First-principles data

Compound; Symmetry; Case; Theory; Result; experimental value
Fe5Co2PdNi2; P4/mmm, No. 123; at 6 GPa; GGA-PBE; "cell parameter a 2.944 Å; lattice constant c 13.44 Å; mass density 8.854 g/cm^3; average nearest-neighbor distance ⟨dNN⟩ 2.455 Å"; -
inverse spinel cadmium stannate; Imma, No. 74; -; GGA-PBE; "cell parameter a 6.529 Å; cell parameter along the b axis 6.571 Å; lattice constant c 9.573 Å; mass density 6.591 g/cm^3; average nearest-neighbor distance ⟨dNN⟩ 2.146 Å; min. NN distance for Sn 2.064 Å"; -
Ta2MoZn; Fm-3m; -; GGA-PBEsol; "cell parameter a 6.363 Å; mass density 13.49 g/cm^3; average nearest-neighbor distance ⟨dNN⟩ 2.755 Å"; -
NbWS4; P-6m2, No. 187; -; PBE+D3(BJ); "cell parameter a 3.224 Å; lattice constant c 11.99 Å; mass density 6.230 g/cm^3; average nearest-neighbor distance ⟨dNN⟩ 2.435 Å; shortest Nb nearest-neighbour distance 2.449 Å; longest center-to-vertex distance in the Nb coordination polyhedron 2.449 Å"; -
ZrReS2Te2; P-6m2; at 0.5 GPa; r²SCAN+D3(BJ); "cell parameter a 3.399 Å; lattice constant c 13.53 Å; mass density 7.316 g/cm^3; average nearest-neighbor distance ⟨dNN⟩ 2.663 Å; shortest S nearest-neighbour distance 2.414 Å; longest center-to-vertex distance in the S coordination polyhedron 2.414 Å"; -
ordered WS1.25Se0.75; Pm, No. 6; -1% biaxial strain in the (001) plane; PBE+D3(BJ); "cell parameter a 5.484 Å; cell parameter along the b axis 3.167 Å; lattice constant c 12.45 Å; mass density 8.698 g/cm^3; average nearest-neighbor distance ⟨dNN⟩ 2.433 Å; shortest Se nearest-neighbour distance 2.518 Å"; -
ordered In0.5GaAl0.5O3; R3, No. 146; -1.5% biaxial strain in the (0001) plane; GGA-PBEsol; "cell parameter a 5.003 Å; lattice constant c 13.80 Å; mass density 6.284 g/cm^3; average nearest-neighbor distance ⟨dNN⟩ 1.921 Å; shortest O nearest-neighbour distance 1.898 Å; longest center-to-vertex distance in the O coordination polyhedron 2.252 Å"; -
zinc sulfide; P3m1, No. 156; -1.2% uniaxial strain along [0001]; GGA-PBEsol; "cell parameter a 3.800 Å; lattice constant c 30.58 Å; mass density 4.233 g/cm^3; average nearest-neighbor distance ⟨dNN⟩ 2.310 Å; shortest Zn nearest-neighbour distance 2.309 Å; longest center-to-vertex distance in the Zn coordination polyhedron 2.319 Å"; unstrained ZnS (phase not stated): density 4.1 g/cm³